Computed values

[r²SCAN+rVV10] indium antimonide (InSb) (remark: from a repeat of the vibrations alone): frequency of the q = 0 transverse optical mode = 178 cm^-1 [expt.: zone-centre TO phonon = 22.6 meV (300 K)]
[optB86b-vdW] Ag₂Lu (No. 139): volume = 20 Å³/atom